## gas-phase dissociative electron attachment e⁻ + Al(MeCp)Me → AlMe + MeCp⁻
r2SCAN-D4//ωB97X-D3(BJ) results
remark: not checked against measurements
E_th (thermochemical, 0 K): 0.64 eV

## rutile GeO2 in P42/mnm, Cu on Ge's site, charge -1, spin 1, about D2h symmetry, nucleus: O with 3 Ge at 1.89 Å, 4.35 Å from the atom with the most spin, mean of 2 alike
r2SCAN on HSE06 geometries results
oxygen-17 quadrupole coupling constant (QCC): 7.88 MHz
site spin magnetisation (Voronoi-cell integration): 0.016 electrons

## entrance-channel complex for gas-phase MoOCl4 + Si(OH)(OSiH3)3 → MoO(OSi(OSiH3)3)Cl3 + HCl, singlet; second reactant: a molecular model of a lone silanol; surface modeled: silica
r2SCAN-D4//ωB97X-D3(BJ) results
remark: not checked against measurements
H(298 K) − ΣH(free reactants, 298 K): -62.7 kJ mol⁻¹

## heavily doped GaAs (F-43m) with 3.12% substitution of Ga by Cd ([Cd] = 6.9×10²⁰ cm⁻³), without spin-orbit coupling, periodic arrangement of neutral dopant atoms, undoped bulk r2SCAN cell dimensions
r2SCAN meta-GGA results
remark: not checked against measurements
ratio of free-hole concentration to dopant concentration: 1

## pristine (100) face of TiN, ordered monolayer of the phosphonic acid C6H7O3P (R-PO(OH)2 → RPO3* + H2, R = phenyl)
optB88-vdW on rev-vdW-DF2 geometries results
remark: not checked against measurements; a small difference, which magnifies errors
ΔE per added molecule (3.20 → 3.74 molecules/nm², ΔE < 0 favorable): -1.4 eV
ΔE per added molecule (3.74 → 4.48 molecules/nm², ΔE < 0 favorable): -3.3 eV

## gas-phase dissociation Al(CH2SiMe3)Cl2 → Al(CH2SiMe3)Cl + Cl
ωB97M-V//ωB97X-D3(BJ) results
remark: not checked against measurements
bond dissociation energy at 0 K: 5.19 eV

## gas-phase dissociation V(vinyl)Cl3 → V(vinyl)Cl2 + Cl
r2SCAN-D4//ωB97X-D3(BJ) results
remark: not checked against measurements
bond dissociation energy at 0 K: 3.57 eV

## amorphous gallium zinc oxide with an atomic Ga:Zn ratio of 2:1, Ga atom (with a share of the trapped electrons; neighbours O at 1.86, 1.86 and 2.10 Å; nearest metal Ga at 2.38 Å; 2.36 Å from the defect) at interstitial H (charge -1; as a hydroxyl; nearest metals Ga at 2.4 Å, Ga at 2.4 Å, Ga at 2.5 Å, Ga at 2.5 Å and Ga at 2.6 Å)
r2SCAN meta-GGA results
remark: a learned potential made the glass; metals trap two of the electrons, and in HSE06 such forms are almost never as stable as charge +1
s-electron gain inside the atomic sphere vs. the same atom with no defect: 0.11

## Si-N bond scission by aqueous HF in Si(NH2)3-NHSiH3 (a model cluster for Si3N4), 3 extra explicit H2O, [etchant] = 1 M, associative pathway
ωB97M-V/SMD//B3LYP-D4 results
remark: this method missed its lab check
Gibbs free energy of the product complex relative to the separated reactants at 25 °C: -78.0 kJ mol⁻¹

## amorphous In-Zn oxide (In:Zn = 2:1), H atom (neighbours In at 1.82 Å (which has 5 O), In at 2.28 Å (4 O); nearest O at 2.51 and 2.68 Å) at an O vacancy holding two H (charge 0; as two H on metals; the missing O was bonded to 4 In; nearest metals In at 2.1 Å, In at 2.2 Å, In at 2.7 Å, In at 3.0 Å and In at 3.5 Å)
LAK on r2SCAN geometries results
remark: such values missed their lab check, which had only other elements; a learned potential made the glass; the structure isn't a minimum in HSE06
C_Q(²H): 0.051 MHz
η (EFG): 0.09

## bare C54-TiSi2(001), intact adsorbed MoF6, coverage 0.64 per nm²
r2SCAN on r2SCAN+rVV10 geometries results
remark: the thin slab distorts; the surface is metastable, as it has a lower form; partly dissociated, with a bond stretched by over 18%; at best metastable, as a reacted form is lower; a bond of the surface opens
work function after adsorption: 4.85 eV

## amorphous multicomponent oxide with In, Ga and Zn cations in a mole ratio of 1:3:6, Zn atom (bonded to 4 O at 1.90 to 2.07 Å), pristine, quenched model 3
LAK on r2SCAN geometries results
remark: such values missed their lab check; a learned potential made the glass
⁶⁷Zn NQCC (C_Q): 22.3 MHz

## Ru/o-Hf0.5Zr0.5O2/Ru stack in short circuit ((111)-oriented Pca2_1 film, (0001)-oriented metal), cation-ordered monodomain film of 6 cation layers, hcp Ru strained to the film lattice, sharp interfaces, P relative to cubic fluorite, top interface with 1/2 excess O per terminal cation, P toward the top electrode
r2SCAN+rVV10 results
remark: not checked against measurements
out-of-plane zero-field polarization of the structure at the film center, relative to cubic fluorite: 38.8 μC cm⁻²
displacement field D in the middle of the film: 40.6 μC cm⁻²
mid-film strain along the film normal, referenced to bulk with identical in-plane lattice constants: -0.1 %
average out-of-plane polar cation–anion displacement in the bulk: 0.17 Å

## an isolated pair of neutral Na and I atoms, lowest electronic state found, relative to the separate atoms
scalar-relativistic CCSD(T) results
remark: not checked against measurements; less sure, as one determinant describes the pair poorly
pair interaction energy at an interatomic distance of 0.45 Å: 1522.2 eV

## amorphous Al2O3 with 7.2 OH per 100 Å² of surface, reaction O-H* + hexyne → O-(hexyne·H)* (hexyne = 3-hexyne), surface cell area 1.11 nm², p = 10 Pa
transition-state theory on ωB97M-V//r2SCAN+rVV10 results
remark: r2SCAN+rVV10 missed its lab check on sticking probabilities; a lower path may exist; includes a surface proton's move; one patch of a glass that a learned potential made; the slab has a lower form
Arrhenius activation energy at 250 °C, relative to the adsorbed state: 1.98 eV
log10 k_fwd (k_fwd in s⁻¹, adsorbed reactant) at 250 °C: -8.0
log10 of the reverse rate constant in s⁻¹ at 250 °C: -3.2
lg(r_f / s⁻¹) per site, reverse reaction excluded, T = 250 °C: -13.5

## interstitial Ga in organosilicate glass (SiCOH) with a methyl-to-Si ratio of 1, charge: +1, configurational average over supercells
DD-PBE0 on r2SCAN geometries results
remark: not checked against measurements; the glass is a bond-switching model
energy barrier to migrate 10 Å from the most stable site: 0.81 eV

## Sn adatom on freestanding h-BN monolayer with one B vacancy and 3 O substituents on its rim
r2SCAN+rVV10 results
remark: this method missed its lab check
binding strength at the deepest site, measured from the isolated atom (positive if bound): 0.61 eV
relative energy of the permeation transition state (reference: isolated atom): 4.22 eV
relative energy of the deepest site (zero: Sn atom in its bulk): 2.78 eV
transition-state energy of through-layer migration, bulk tin as reference: 7.61 eV
energy of the most strongly bound site measured from the adatom state on the pristine sheet: -0.06 eV
energy difference between the penetration transition state and an adatom on the pristine sheet, positive if the transition state is higher: 4.77 eV

## anatase TiO2 supercell of 8 formula units with 1 La and 1 Sb substituting for Ti, energetically preferred among sampled configurations, mechanically free, P1 structure
r2SCAN+rVV10 results
remark: not checked against measurements
smallest unit cell dimension: 3.781 Å
intermediate unit-cell dimension: 3.861 Å
longest cell parameter: 10.433 Å
V_cell/Z: 38.07 Å3
largest displacement magnitude u_max from ideal positions: 0.76 Å

## gas-phase reaction Ni(CO)4 → Ni(CO)3 + CO
ωB97M-V//PBE0-D3(BJ) results
remark: this method missed its lab check; unsure, as CCSD(T) disagrees
bond dissociation energy at 298 K (as an enthalpy): 95.4 kJ mol⁻¹
Gibbs free energy of reaction at 298 K and 1 bar: 48 kJ mol⁻¹
Gibbs free energy of reaction at 500 K and 1 bar: 14 kJ mol⁻¹
Gibbs free energy of reaction at 700 K and 1 bar: -19 kJ mol⁻¹

## reaction 15/4 [AlH(CH3)2]2(g) + TiI4(g) → Al3Ti(s) + 4 Al(CH3)2I(g) + 1/2 AlH2(CH3)(g) + 13/2 CH4(g)
ωB97M-V with measured sublimation enthalpies and rev-vdW-DF2's formation energy of the solid results
remark: this method missed its lab check
enthalpy change of the reaction at 298 K: -3.73 eV

## a 4-atom Cu cluster on Si(100)-(2×1), with one OH and one H on each dimer, and every OH on the same side of the row, lowest form found, unreacted with the surface
HSE06+D3(BJ)//r2SCAN+rVV10 results
remark: the same calculation in r2SCAN+rVV10 missed its lab check; may include a change of the surface itself; an atom lies within the surface; rests on an intact structure that is metastable against reacting with the surface
energy released per atom on forming the adsorbed cluster from free gas-phase atoms (positive if exothermic): 2.36 eV
E_frag (2 + 2 atoms, fragments adsorbed): 0.93 eV

## amorphous InGaZnO4 of low density (4.75 g/cm³), O atom (neighbours Zn at 1.86 Å (which has 3 O), Zn at 1.95 Å (4 O), In at 2.05 Å (5 O); 2.68 Å from the defect) at interstitial H (charge 0; as H on metal; nearest metals Zn at 1.6 Å, In at 2.1 Å, Zn at 3.2 Å, In at 3.5 Å and Ga at 3.6 Å)
HSE06 on r2SCAN geometries results
remark: a learned potential made the glass; the structure isn't a minimum in HSE06; this form is never the stable one in HSE06
Fermi contact coupling A_iso of ¹⁷O: -17.3 MHz
smallest-magnitude ¹⁷O A-tensor principal component: 5.1 MHz
intermediate-magnitude ¹⁷O A-tensor principal component: 6.0 MHz
largest-magnitude principal value of the ¹⁷O hyperfine tensor: -62.9 MHz

## beta-silicon nitride, Si_{i}, total magnetic moment 1 μB for q = +3 and 0 μB for q = +2, metastable configuration at q = +2
HISS results
remark: such values missed their lab check
vertical photoluminescence energy for electron capture at charge +3: 4.51 eV
optical ionization energy (vertical) for hole detrapping from charge +3: 2.11 eV

## cyclo[CH2CH2CH2CH2CH] adsorbed on Al/Ni-terminated NiAl(110)
rev-vdW-DF2 results
net atoms-in-molecules (AIM) charge of the adsorbate: -0.64 e
adsorbate-induced work function change, one adsorbate per 0.94 nm²: -0.29 eV
largest harmonic frequency of the adsorbed species: 2988 cm-1

## an O vacancy near the interface of amorphous SiO2 on amorphous InGaZnO4 (model 2), 3.2 Å into the amorphous InGaZnO4 from interface 1
HSE06 hybrid DFT results
remark: one site in one model; the glass itself may hold the carrier; a nearby site is lower; a lower state of another sort isn't counted; a lower structure may be missing; this method missed its lab check
trap energy E_T − E_V for the +2/0 transition, with respect to the a-InGaZnO4 valence band: 2.23 eV

## Zn-Hf co-doped wurtzite GaN with 12.5% Zn and 12.5% Hf on the cation sites, zero stress, one Ga36Zn6Hf6N48 special quasirandom structure (SQS)
DFT-LDA results
remark: not checked against measurements
square of the thickness-mode electromechanical coupling factor k_t: 6.5 %

## gaseous cyclo[C(CCH2)CHCHCHCH], 10 Pa partial pressure, N2 buffer gas at 100 Pa
unimolecular rate theory on CCSD(T)//PBE0-D3(BJ) results
remark: the same calculation in ωB97M-V missed its lab check on main-group rates; faster routes may be missing
log10 of an upper bound on the total one-step unimolecular decomposition rate in s⁻¹ at 100 °C: -31.2
log10 of an upper bound on the total one-step unimolecular decomposition rate in s⁻¹ at 200 °C: -21.0
log10 of an upper bound on the total one-step unimolecular decomposition rate in s⁻¹ at 300 °C: -14.3
log10 of an upper bound on the total one-step unimolecular decomposition rate in s⁻¹ at 400 °C: -9.6
temperature at which the upper bound on the total single-step unimolecular decomposition rate constant reaches 0.01 s⁻¹: 665 °C

## cubic gallium phosphide, Mo_{i}
DD-RSH-CAM results
remark: a lower state may be missing; this method missed its lab check
highest stable charge state: 2 e
lowest charge state that is stable: 0.00 e

## one Li interstitial in porous carbon-doped oxide (SiCOH) with a methyl-to-Si ratio of 2/3, defect charge +1, E_F at mid-gap, mean over cells (lowest-energy site in each)
PBEsol on r2SCAN geometries results
remark: not checked against measurements; the glass is a bond-switching model
heat of solution relative to bulk Li: -1.34 eV
insertion energy relative to an isolated Li atom: -3.01 eV

## gas-phase reaction In(NEt2) → InH + EtN=CHMe
ωB97M-V//PBE0-D3(BJ) results
remark: not checked against measurements; the saddle lies below the separated products
ΔH^‡(298 K), single step: 118.9 kJ mol⁻¹
G_TS − G_reactants at 298 K and 1 bar, single step: 115 kJ mol⁻¹
G_TS − G_reactants at 500 K and 1 bar, single step: 113 kJ mol⁻¹
G_TS − G_reactants at 700 K and 1 bar, single step: 110 kJ mol⁻¹

## fluorine-passivated wurtzite ZnO(10-10) with 11.9 fluorine atoms per nm², reaction Zn* + 2 F* + 2 NH3(g) → Zn vacancy + ZnF2(NH3)2(g) at a top Zn atom (originally bonded to 4 F and 1 O), 1.34 nm² slab cell
RPBE//r2SCAN+rVV10 results
remark: not checked against measurements; the surface is metastable, as it has a lower form
overall ΔE per removed atom: 0.24 eV

## hexagonal aluminum nitride in P6_3mc, sulfur replacing nitrogen at the prismatic stacking fault on the (11-20) plane, R = 1/2[1-101], q = +1
PBEsol on r2SCAN geometries results
remark: not checked against measurements
ΔE_seg (site adjacent to the fault plane, nearest position, negative = segregation favored): -0.440 eV